K3PuF6 in P2_1/c
functional: r2SCAN+U
magnetization: 0.30 T